Computed values

Within r2SCAN+rVV10, barium-doped tetragonal Hf₀.₅Zr₀.₅O₂ (space group P42/nmc) with Ba on 3.12% of its cation sites and compensating vacancies on 1.56% of its O sites (epitaxially strained to the (111) plane of the polar phase at +2% biaxial strain, in its own lowest-energy orientation, single Zr₁₆Hf₁₅BaO₆₃ SQS) (remark: the tetragonal cell is distorted, and is tetragonal only on average) is found to have a mean Born charge of barium of 2.79 e, a mean Born charge of hafnium of 5.24 e, a mean Born charge of zirconium of 5.33 e and a mean Born charge of oxygen of -2.65 e.